DFT results

transition-state theory on rev-vdW-DF2//r²SCAN+rVV10 predicts that the reaction HfI4 → HfI3* + I* at a full inhibitor layer of acetic acid (bound by AcOH → C2H3O2* + ½ H2; 7.4 per nm²), less one molecule per cell, on clean W(110) surface (1.48 nm² slab cell, gas phase at 10 Pa) (remark: not checked against measurements; the inhibitors move aside, over an unknown barrier; with estimated vibrations) has a Arrhenius activation energy of the reaction from the adsorbed state (250 °C) of 1.67 eV, a log10 of the rate constant of the reaction from the adsorbed state in s⁻¹ (250 °C) of -4.0, a log10 of the reverse rate constant in s⁻¹ (250 °C) of 11.7 and a log10 of the forward rate per site in s⁻¹, ignoring the reverse reaction (250 °C) of -14.4.
transition-state theory on optB88-vdW//r²SCAN+rVV10 predicts that the reaction [CH2O3S]H* + RuO4 → [CH2O3S]ORuO2(OH)* at a full inhibitor layer of methanesulfonic acid (bound by MeSO3H → CH3SO3* + ½ H2; 5.7 per nm²) on clean Ru(0001) surface (1.57 nm² slab cell, gas phase at 10 Pa) (remark: not checked against measurements; each molecule is taken to wait as the bound ion; the adsorbed precursor is ionized, so this holds only at about one per cell; with estimated vibrations) has a Arrhenius activation energy of the reaction from the adsorbed state (250 °C) of 1.42 eV and a log10 of the rate constant of the reaction from the adsorbed state in s⁻¹ (250 °C) of -2.3.
transition-state theory on ωB97M-V//r²SCAN+rVV10 gives the reaction O-H* + BCl3 → O-BCl2* + HCl on OH-terminated amorphous Al<sub>2</sub>O<sub>3</sub> (7.2 OH nm⁻²) (1.11 nm² slab cell, gas phase at 10 Pa) (remark: r2SCAN+rVV10 missed its lab check on sticking probabilities; a lower path may exist; includes a surface proton's move; one patch of a glass that a learned potential made; other bonds change too; the saddle may be that of another motion; the slab has a lower form; with estimated vibrations) a Arrhenius activation energy of the reaction from the adsorbed state (250 °C) of 0.66 eV and a log10 of the rate constant of the reaction from the adsorbed state in s⁻¹ (250 °C) of 7.1.
transition-state theory on optB88-vdW//r²SCAN+rVV10 predicts that the reaction [C4H7O2]* + HfCl4 → Cl* + [C4H7O2]HfCl3 at a full inhibitor layer of butanoic acid (bound by nPrCOOH + OH* → C4H7O2* + H2O; 3.4 per nm²) on amorphous SiO2 with 4.1 OH per nm² (1.45 nm² cell, gas at 10 Pa) (remark: not checked against measurements; an unconfirmed saddle; one patch of a glass that a learned potential made; the slab has a lower form; with estimated vibrations) has a Arrhenius activation energy of the reaction from the adsorbed state (250 °C) of 1.54 eV, a log10 of the rate constant of the reaction from the adsorbed state in s⁻¹ (250 °C) of -1.8, a log10 of the reverse rate constant in s⁻¹ (250 °C) of 1.8 and a log10 of the reaction probability per collision (250 °C) of -4.0.
transition-state theory on optB88-vdW//r²SCAN+rVV10 gives the reaction Hacac → C5H7O2* + H* (by C-H scission; Hacac = acetylacetone (enol)) on clean Mo(110) surface (1.12 nm² slab cell, gas phase at 10 Pa) (remark: r2SCAN+rVV10 missed its lab check on sticking probabilities) a Arrhenius activation energy of the reaction from the adsorbed state (250 °C) of 0.14 eV, a log10 of the rate constant of the reaction from the adsorbed state in s⁻¹ (250 °C) of 11.9, a log10 of the reverse rate constant in s⁻¹ (250 °C) of 5.5 and a log10 of the reaction probability per collision (250 °C) of 0.0.
transition-state theory on r²SCAN+rVV10 gives the reaction pyrrole → NC4H4* + H* (by N-H scission, opening one of the surface's Si-N bonds) on amorphous Si3N4 with 4.3 NH2 and 4.3 NH per nm² (1.16 nm² cell, gas at 10 Pa) (remark: this method missed its lab check on sticking probabilities; a lower path may exist; its edge-sharing tetrahedra may be unusually reactive; one patch of a glass that a learned potential made; the slab has a lower form) a Arrhenius activation energy of the reaction from the adsorbed state (250 °C) of 1.44 eV, a log10 of the prefactor of the reaction from the adsorbed state in s⁻¹ (250 °C) of 12.6, a log10 of the rate constant of the reaction from the adsorbed state in s⁻¹ (250 °C) of -1.3, a log10 of the reverse rate constant in s⁻¹ (250 °C) of 0.5 and a log10 of the forward rate per site in s⁻¹, ignoring the reverse reaction (250 °C) of -6.4.
transition-state theory on r²SCAN+rVV10 gives the reaction MoO2Cl2 → MoO2Cl* + Cl* at a full inhibitor layer of ethanol (bound by EtOH → C2H5O* + ½ H2; 4.7 per nm²), less one molecule per cell, on bare Cu(111) (1.48 nm² cell, gas at 10 Pa) (remark: not checked against measurements; the inhibitors move aside, over an unknown barrier; with estimated vibrations) a Arrhenius activation energy of the reaction from the adsorbed state (400 °C) of 0.28 eV, a log10 of the prefactor of the reaction from the adsorbed state in s⁻¹ (400 °C) of 13.2, a log10 of the rate constant of the reaction from the adsorbed state in s⁻¹ (400 °C) of 11.1, a log10 of the reverse rate constant in s⁻¹ (400 °C) of 10.2 and a log10 of the forward rate per site in s⁻¹, ignoring the reverse reaction (400 °C) of 4.2.
transition-state theory on ωB97M-V//r²SCAN+rVV10 predicts that the reaction O-H* + HfCl4 → O-HfCl3* + HCl at a full inhibitor layer of (dimethylamino)trimethylsilane (bound by SiMe3(NMe2) + H* → SiC3H9* + C2H7N; 2.7 per nm²) on amorphous WO<sub>3</sub> slab with a surface OH density of 4.1 per nm², modeling the native oxide on tungsten (1.46 nm² slab cell, gas phase at 10 Pa) (remark: not checked against measurements; from a constrained structure, not a true saddle; one patch of a glass that a learned potential made; the true top may be higher; with estimated vibrations) has a Arrhenius activation energy of the reaction from the adsorbed state (250 °C) of 1.47 eV, a log10 of the rate constant of the reaction from the adsorbed state in s⁻¹ (250 °C) of -2.4 and a log10 of the reaction probability per collision (250 °C) of -15.4.
transition-state theory on rev-vdW-DF2//r²SCAN+rVV10 gives the reaction Si-H* + SiHCl3 → Si-Cl* + SiH2Cl2 on H-passivated Si(100)-2×1 with each dimer atom bonded to one H (1.18 nm² slab cell, gas phase at 10 Pa) (remark: this method missed its lab check on sticking probabilities) a Arrhenius activation energy of the reaction from the adsorbed state (250 °C) of 1.44 eV, a log10 of the rate constant of the reaction from the adsorbed state in s⁻¹ (250 °C) of -1.5, a log10 of the reverse rate constant in s⁻¹ (250 °C) of -1.2 and a log10 of the reaction probability per collision (250 °C) of -15.6.
transition-state theory on ωB97M-V//r²SCAN+rVV10 predicts that the reaction O-H* + HfCp2Me2 → O-Hf(C5H5)2Me* + CH4 (HfCp2Me2 = bis(cyclopentadienyl)dimethylhafnium) at a full inhibitor layer of (dimethylamino)trimethylsilane (bound by SiMe3(NMe2) + H* → SiC3H9* + C2H7N; 2.5 per nm²), less one molecule per cell, on amorphous HfO2 with 6.7 OH per nm² (1.19 nm² cell, gas at 10 Pa) (remark: not checked against measurements; one patch of a glass that a learned potential made; with estimated vibrations) has a Arrhenius activation energy of the reaction from the adsorbed state (250 °C) of 1.37 eV, a log10 of the rate constant of the reaction from the adsorbed state in s⁻¹ (250 °C) of -2.0, a log10 of the reverse rate constant in s⁻¹ (250 °C) of -10.2 and a log10 of the reaction probability per collision (250 °C) of -8.9.
transition-state theory on r²SCAN+rVV10 predicts that the reaction [CH3O]* + Mo(NtBu)2(NMe2)2 → NMe2* + [CH3O]Mo(NtBu)2(NMe2) (Mo(NtBu)2(NMe2)2 = bis(tert-butylimido)bis(dimethylamido)molybdenum) at a full inhibitor layer of trimethoxy(propyl)silane (bound by Si(nPr)(OMe)3 → SiC5H13O2* + CH3O*; 1.7 per nm²) on bare TiN(100) (1.78 nm² cell, gas at 10 Pa) (remark: not checked against measurements; a higher saddle may lie on the way; an unconfirmed saddle; its electronic state is in doubt; with estimated vibrations) has a Arrhenius activation energy of the reaction from the adsorbed state (250 °C) of 1.74 eV, a log10 of the prefactor of the reaction from the adsorbed state in s⁻¹ (250 °C) of 8.6 and a log10 of the rate constant of the reaction from the adsorbed state in s⁻¹ (250 °C) of -8.2.
transition-state theory on rev-vdW-DF2//r²SCAN+rVV10 gives the reaction O-H* + Hf(NMe2)4 → O-Hf(NMe2)3* + HNMe2 (Hf(NMe2)4 = tetrakis(dimethylamido)hafnium) at a full inhibitor layer of acetylacetone (enol) (bound by Hacac + OH* → C5H7O2* + H2O; 2.0 per nm²), less one molecule per cell, on OH-terminated amorphous TiO<sub>2</sub> (4.1 OH nm⁻²) (1.46 nm² slab cell, gas phase at 10 Pa) (remark: not checked against measurements; one patch of a glass that a learned potential made; with estimated vibrations) a Arrhenius activation energy of the reaction from the adsorbed state (250 °C) of 0.61 eV, a log10 of the rate constant of the reaction from the adsorbed state in s⁻¹ (250 °C) of 7.2, a log10 of the reverse rate constant in s⁻¹ (250 °C) of 2.4 and a log10 of the reaction probability per collision (250 °C) of -3.2.